[PBE0-D3(BJ)//ωB97X-D3(BJ)] product complex of the gas-phase ligand exchange Mo((CH3)3CN)2(N(CH3)2)2 + BH3 → MoH((CH3)3CN)2(N(CH3)2) + BH2N(CH3)2, 2S+1 = 1 (remark: not checked against measurements): H_rel (298 K, separated reactants as zero) = -216.0 kJ mol⁻¹
[r2SCAN with a full core hole] a-Ga₂O₃, O atom (of those within 4 Å) whose 1s level changes most at an O vacancy (charge 0) (remark: such values missed their lab check; a learned potential made the glass; some sites include a lasting rearrangement of the glass): defect-induced shift of the O K-edge XANES centroid for the same atom (mean of 33 sites) = -0.10 eV, shift in the centre of gravity of the O K-edge absorption with respect to the same atom in the absence of the defect, minimum across 33 sites = -0.59 eV, O K-edge XANES centroid shift vs. the same atom without the defect (max of 33 sites) = 0.31 eV, 1σ spread in the O K-edge centroid shift across 33 sites = 0.20 eV, shift of the O K-edge absorption centroid relative to the same atom without the defect, mean over the 28 sites bonded to 3 Ga = -0.09 eV
[r2SCAN on HSE06 geometries] ordered Hf₀.₅Zr₀.₅O₂ in #7, point defect Co_Hf, polar orthorhombic phase, Hf and Zr in alternate (001) planes, charge -2, spin 3/2, about C1 symmetry, nucleus: Zr with 7 O at 1.98 to 2.29 Å, 3.6 Å from the atom with the most spin (remark: hardly checked against measurements for such a metal; the isotropic part is numerically unsure by about 3 MHz; the isotropic part lacks core polarization; in a test radical the isotropic part was over 25% off the all-electron value): ⁹¹Zr isotropic hyperfine coupling constant = -0.58 MHz
[ωB97M-V//r2SCAN+rVV10] H-covered diamond(001)-2×1, neutral Si atom on C's site, 1.01 nm² cell (remark: r2SCAN+rVV10 missed its lab check): E_seg(9→6), negative = favourable = -0.03 eV
[CCSD(T) with measured sublimation enthalpies and rev-vdW-DF2's formation energy of the solid] deposition reaction WO₂Cl₂ + 2 SiCl₄ + 7 H₂ → WSi₂ + 10 HCl + 2 H₂O (solid WSi₂, all other species gaseous): enthalpy change of the reaction at 298 K = 5.17 eV
[r2SCAN+rVV10] Si(100)-p(2×2) (clean, buckled dimers), band of the rock of CH3 bonded to N (mixed with the bend of CH bonded to two C and Hf; antisymmetric N-C stretch of CH3 bonded to N; the 2nd highest in wavenumber of 3 such; 8 modes per cell) at the reacting site after the step HfCp(NMe2)3 → Hf(C5H5)(NMe2)2* + NMe2*, simulation cell of 1.2 nm² (remark: not checked against measurements; the product may have lower forms): IR intensity per cell with the field normal to the surface = 4.2 km/mol
[HSE06] zinc-blende ZnSe in F-43m, Se on Zn's site, net spin 1 μB at charge +1 and 0 μB at charge 0 (remark: such values missed their lab check): emission bandwidth at 0 K for electron capture by a center of charge +1 = 0.24 eV, emission bandwidth at 0 K for hole capture by a center of charge 0 = 0.14 eV
[LAK on r2SCAN geometries] amorphous In-Ga-Zn-O (In:Ga:Zn = 3:2:1), O atom (bonded to 3 In; to 4 In without the defect; 3.53 Å from the defect) at interstitial H (charge -1; as a hydroxyl; nearest metals In at 2.6 Å, Ga at 2.6 Å, In at 2.6 Å, In at 2.6 Å and Ga at 2.9 Å) (remark: such values missed their lab check; a learned potential made the glass; it may ionize in a larger cell; metals trap two of the electrons, and in HSE06 such forms are almost never as stable as charge +1): ¹⁷O quadrupole coupling constant (C_Q) = 1.97 MHz
[r²SCAN] In-Zn-O in the amorphous phase (In:Zn at. ratio 1:1), O atom (of a hydroxyl; neighbours In at 2.19 Å (which has 5 O), In at 2.27 Å (6 O), In at 2.29 Å (6 O); H at 0.987 Å; 0.99 Å from the defect) at interstitial H (charge +1; as a hydroxyl; nearest metals In at 2.6 Å, In at 2.7 Å, In at 2.8 Å, Zn at 3.0 Å and In at 3.1 Å) (remark: not checked against measurements; a learned potential made the glass; without the cell's charged background, about 0.2 eV higher per unit of positive charge; with the core hole its sign may differ): O 1s BE shift (initial state only) vs. mean O BE of the defect-free film = 0.83 eV, defect-induced initial-state shift in the O 1s binding energy of the same atom = 0.86 eV
[HSE06] hafnium silicate in #141, N_O-Al_Si associate, charge +3, spin 1/2, about C1 symmetry, nucleus: Al with 4 O at 1.70 to 1.81 Å, part of the defect, 2.91 Å from the atom with the most spin (remark: the isotropic part lacks core polarization): smallest-magnitude principal value of the ²⁷Al hyperfine tensor = 0.84 MHz, ²⁷Al principal hyperfine constant Aii (middle in magnitude) = -1.19 MHz, principal ²⁷Al hyperfine coupling of largest magnitude = -1.31 MHz
[r2SCAN+rVV10 on r2SCAN geometries] molybdenum in #229, (100) cleavage with La replacing Mo atoms at the fracture plane, La coverage 2.52 atoms nm⁻² or 1 per 4 primitive 1×1 cells, no net cell charge, cleavage through a 1.58 Å interlayer gap (remark: not checked against measurements; r2SCAN probably overstates the clean faces' magnetism): change in unrelaxed cleavage energy per La atom with respect to the pristine crystal = -3.73 eV, ideal cleavage strength (rigid separation, estimated at the opening where the r2SCAN stress peaks) = 34.4 GPa, relative change in cohesive strength vs. the pure crystal (estimated at the r2SCAN peak-stress separation) = -22.9 %
[binary-encounter-Bethe (BEB) theory on G0W0 levels//ωB97X-D3(BJ)] gaseous GaCl2(OH2), name: aquadichlorogallium (remark: not checked against measurements): ionization rate constant Kiz for Maxwellian electrons at Te = 2 eV = 3.7e-16 m³/s, ionization rate constant Kiz for Maxwellian electrons at Te = 3 eV = 2.9e-15 m³/s, ionization rate constant Kiz for Maxwellian electrons at Te = 5 eV = 1.8e-14 m³/s, ionization rate constant Kiz for Maxwellian electrons at Te = 10 eV = 9.1e-14 m³/s